DFT results

When an O atom (bonded to 2 Hf at 1.93 to 1.99 Å with an angle of 109°; 0.0 Å from the defect's centre; 1.5 Å into the amorphous HfO2 from the interface) at an O dangling bond (backed by two Hf) (charge -1; 1.5 Å into the amorphous HfO2 from the interface) in a stack of a-HfO2/ML-WSe2 is calculated with HSE06 ΔSCF on HSE06+D3(BJ) geometries (remark: atoms' shifts narrowly missed their lab check; one small model of the interface), the ΔEB(O 1s) referenced to the average line position inside the a-HfO2 layer without the defect is -1.24 eV.

When an O atom (bonded to H and C, and to Hf of the surface; donating an H bond to O) of intact adsorbed acetic acid on clean m-HfO2(001) (at a coverage of 0.95/nm²) is calculated with HSE06 ΔSCF on r2SCAN+rVV10 geometries (remark: not checked against measurements; the surface is metastable, as it has a lower form; at best metastable, as a reacted form is lower; a bond of the surface opens), the XPS chemical shift of O 1s vs. O bonded to H and C in the free AcOH molecule is -1.42 eV.

We ran r2SCAN ΔSCF on Al incorporated on the Zr sublattice (Al(Zr)) in baddeleyite (zirconium(IV) oxide) (charge -1, atom: O with 1 Al at 2.04 Å and 3 Zr at 2.14 to 2.29 Å, 2.0 Å from the defect) (remark: such values missed their lab check) and found that its O 1s core-level shift relative to the same site in the perfect crystal is -0.43 eV, its O 1s BE shift referenced to the mean over O sites in the pristine host is -0.20 eV, its initial-state component of the oxygen 1s XPS chemical shift, referenced to the same crystallographic site in the defect-free host is -0.49 eV and its final-state relaxation contribution to the O 1s BE shift from the perfect-lattice value at the same site is 0.06 eV.

We ran r2SCAN ΔSCF on r2SCAN+rVV10 geometries on an O atom (in a molecule with no bond to the surface; bonded to H and C; donating an H bond to O) of intact adsorbed HCOOH on non-crystalline SiO2 carrying 4.1 OH per nm² of surface (at a coverage of 0.69/nm²) (remark: not checked against measurements; one small patch, and a learned potential made the glass; the surface is metastable, as it has a lower form) and found that its XPS chemical shift of O 1s vs. O bonded to H and C in the free HCOOH molecule is -0.69 eV, its initial-state part of the O 1s shift (relative to O bonded to H and C in gaseous HCOOH) is 0.46 eV and its final-state (screening) part of the O 1s shift (relative to O bonded to H and C in gaseous HCOOH) is -1.15 eV.

We ran HSE06 ΔSCF on r2SCAN geometries on an O atom (of a hydroxyl; neighbours In at 2.12 Å (which has 6 O), In at 2.20 Å (6 O), In at 2.38 Å (6 O); H at 0.984 Å; 0.98 Å from the defect) at interstitial H (charge +1; as a hydroxyl; nearest metals In at 2.7 Å, In at 2.7 Å, In at 2.8 Å, In at 3.0 Å and In at 3.1 Å) in amorphous In-Ga-Zn oxide (In:Ga:Zn = 4:1:1) (remark: a learned potential made the glass; the structure isn't a minimum in HSE06; includes a lasting rearrangement of the glass; without the cell's charged background, about 0.2 eV higher per unit of positive charge) and found that its O 1s core-level shift (CLS) from the mean O binding energy in the pristine film is 1.46 eV.

When a H–O defect pair (H(i)–O(i)) in bixbyite diindium trioxide (charge +1, atom: O with 1 H at 1.03 Å, 4 In at 2.23 to 2.41 Å and 1 O at 2.42 Å, 1.0 Å from the defect) is calculated with r2SCAN ΔSCF (remark: such values missed their lab check), the O 1s core-electron binding energy shift (ΔCEBE) relative to the pristine lattice is 1.79 eV, the O 1s initial-state CLS vs. defect-free bulk is 1.24 eV and the screening contribution to the O 1s binding-energy shift with respect to the pristine crystal is 0.55 eV.

We ran PBEsol ΔSCF on HSE06 geometries on an O atom (bonded to 3 Ga at 1.78 to 1.94 Å; 2.9 Å from the defect's centre; 1.3 Å into the β-Ga2O3 from the interface) at an O vacancy with added F (charge +1; 1.1 Å into the β-Ga2O3 from the interface) in a stack of amorphous Al2O3 on β-Ga2O3(-201) (remark: atoms' shifts narrowly missed their lab check; one small model of the interface; the glass has partly ordered) and found that its ΔEB(O 1s) relative to the same atom in the defect-free system is 0.52 eV, its O 1s ΔBE, initial-state part (with defect minus without, same atom) is 0.51 eV and its final-state contribution to the O 1s core-level shift relative to the same atom without the defect is 0.01 eV.

When an O atom (bonded to 2 Si at 1.60 to 1.64 Å with an angle of 149°; 3.0 Å from the defect's centre; 4.2 Å into the amorphous SiO2 from the interface) at interstitial H (charge -1; 4.5 Å into the amorphous SiO2 from the interface) in a stack of SiO2 on Si(001) (model 3) is calculated with HSE06 ΔSCF (remark: atoms' shifts narrowly missed their lab check; one small model of the interface), the ΔEB(O 1s) referenced to the average line position inside the a-SiO2 layer without the defect is -1.14 eV.

We ran r2SCAN ΔSCF on an O atom (neighbours Zn at 1.93 Å (which has 4 O), Zn at 1.94 Å (4 O), Zn at 1.94 Å (4 O), In at 2.16 Å (6 O)) in amorphous 1:1:4 indium-gallium-zinc oxide (sample 2, generated by quenching, no defect introduced) (remark: not checked against measurements; a learned potential made the glass) and found that its O 1s core-level shift (CLS) from the mean O binding energy in the pristine film is -0.05 eV.

When an O atom (of a hydroxyl; neighbours Ga at 1.97 Å (which has 4 O), In at 2.24 Å (5 O), Zn at 2.31 Å (5 O); H at 0.966 Å; 0.97 Å from the defect) at interstitial H (charge +1; as a hydroxyl; nearest metals Ga at 2.4 Å, In at 2.6 Å, Zn at 2.8 Å, Ga at 3.2 Å and Zn at 3.3 Å) in low-density a-InGaZnO4 (ρ = 4.75 g/cm³) is calculated with HSE06 ΔSCF on r2SCAN geometries (remark: a learned potential made the glass; without the cell's charged background, about 0.2 eV higher per unit of positive charge), the O 1s core-level shift (CLS) from the mean O binding energy in the pristine film is 1.92 eV.

We ran r2SCAN ΔSCF on an O atom (neighbours Ga at 1.82 Å (which has 4 O), Zn at 1.94 Å (4 O), In at 2.13 Å (5 O); 2.5 Å from the defect) at interstitial H (charge -1; as H on metal; nearest metals Zn at 1.7 Å, In at 1.9 Å, Zn at 2.5 Å, Ga at 3.0 Å and In at 3.1 Å) in amorphous 3:1:1 indium-gallium-zinc oxide (remark: not checked against measurements; a learned potential made the glass; usually not the lowest form at this charge; without the cell's charged background, about 0.2 eV higher per unit of positive charge) and found that its O 1s core-level shift (CLS) from the mean O binding energy in the pristine film is -0.19 eV.

We ran HSE06 ΔSCF on r2SCAN+rVV10 geometries on an O atom (in C2H3O2; bonded to C, and to Al of the surface; one of 2 alike) of reacted acetic acid (split into C2H3O2 (on Al) and H (on N)) on pristine AlN(10-10) (at a coverage of 1.08/nm²) (remark: not checked against measurements; other products may be lower) and found that its O 1s BE shift (reference: O attached to C in AcOH vapor) is -0.34 eV.